DFT results

According to HSE06 on r²SCAN geometries, a Ga atom (bonded to 4 O; 2.81 Å from the defect) at an O vacancy with one H 2.5 Å away (charge -1; as H on metal; the missing O was bonded to 1 Ga and 2 Zn; the metals nearest to the vacant site are Zn at 1.3 Å, Ga at 1.7 Å, Ga at 2.8 Å, Zn at 2.9 Å and Zn at 3.4 Å) in a-In–Ga–Zn–O with cation ratio In:Ga:Zn = 1:3:6 (remark: such values missed their lab check; a learned potential made the glass; metals trap two of the electrons, and in HSE06 such forms are almost never as stable as charge +1) has a ⁷¹Ga quadrupolar coupling constant C_Q of 11.5 MHz. At the rev-vdW-DF2 level, SiI₃N(CH₃)₂ adsorbed on the Si/Ti termination of Ti₅Si₃(0001) (remark: this method missed its lab check; the program warned about an electronic state) shows an energy of adsorption (negative = exothermic) of -2.00 eV and a formation energy relative to CH₄(g), NH₃(g), SiH₄(g), HI(g) and H₂(g) of -2.66 eV. At the PBEsol on HSE06 geometries level, a Si dangling bond (backed by three Si) with added F (charge 0; 0.1 Å into the amorphous HfO2 from the interface; nearest its centre are F at 0.8 Å, Si at 0.8 Å and Si at 2.7 Å) in a stack of HfO2 on Si(001) (remark: atoms' shifts narrowly missed their lab check; one small model of the interface) shows an initial-state Si 2p binding energy shift due to the defect, for a single atom 0.8 Å from the defect centre of 0.89 eV, a defect-induced initial-state Si 2p binding-energy shift averaged over 2 atoms 2.7 Å from the defect center of -0.04 eV, an initial-state Si 2p binding energy shift due to the defect, for a single atom 2.8 Å from the defect centre of 0.03 eV, an initial-state O 1s binding energy shift due to the defect, for a single atom 3.1 Å from the defect centre of -0.10 eV, an initial-state O 1s binding energy shift due to the defect, for a single atom 3.2 Å from the defect centre of 0.02 eV and an initial-state O 1s binding energy shift due to the defect, for a single atom 3.4 Å from the defect centre of -0.07 eV. At the rev-vdW-DF2 level, the reaction Ir(CH2CHCH2)3* → Ir(CH2CHCH2)2* + CH2CHCH2* on Ir(100) shows an Ir-C bond length in the transition state (breaking bond) of 3.42 angstrom, an imaginary frequency of the transition state (magnitude, rigid slab) of 28 cm^-1, a net Bader charge of the adsorbate at the transition state of 0.32 e and a change in forward activation energy on including zero-point energy of -0.01 eV. According to r²SCAN+rVV10, the reaction Ge-Ge + CH3OH → Ge-OCH3 + H-Ge of one molecule with one Ge-Ge bond in GeSe glass (at one 2.47 Å bond picked as typical, with the attacked Ge bonded to 2 Se and 2 Ge, and the leaving Ge to 2 Se and 2 Ge at angles of 91°, 102° and 151° to the bond) (remark: not checked against measurements; a learned potential made the glass) has an energy of the pre-reaction complex relative to the gas-phase molecule and the bare glass of -0.72 eV. According to r2SCAN, an Pd atom occupying an Ru site in amorphous Ru₃₇Ta₃₇N₂₆ (mean over sites) (remark: not checked against measurements; a learned potential made the glass; some hops end in hardly any well; only 2 sites gave a value; sites were chosen for an easy hop of the host's atom) has an energy barrier for hopping into an adjacent Ru vacancy of 0.79 eV and a vacancy-mechanism activation energy referenced to Ru self-diffusion, ΔEm − Eb with Eb positive for attraction of -0.73 eV. At the r2SCAN level, an O atom (bonded to 3 Ga; 3.28 Å from the defect) at an O vacancy (charge 0; the missing O was bonded to 1 Ga and 2 Zn; nearest metals Zn at 1.4 Å, Ga at 1.7 Å, Zn at 1.9 Å, Ga at 3.1 Å and Ga at 3.4 Å) in amorphous Ga-Zn oxide (Ga:Zn = 1:1) (remark: not checked against measurements; a learned potential made the glass; with the core hole its sign may differ) shows an O 1s XPS binding energy shift (initial-state approximation) referenced to the mean of all O sites in the defect-free film of 0.22 eV and an initial-state O 1s core-level binding energy shift relative to the same atom in the defect-free structure of -0.34 eV. At the r²SCAN on HSE06 geometries level, the Sn–Sn complex (Sn_Si–Sn_Si) in low quartz (SiO₂) (charge -1, spin 1/2, about C1 symmetry, nucleus: Sn with 4 O at 1.93 to 1.97 Å, part of the defect, 1.97 Å from the atom with the most spin) (remark: a lower, rearranged state exists) shows a spin density integrated over the atom's Voronoi cell of 0.141 electrons.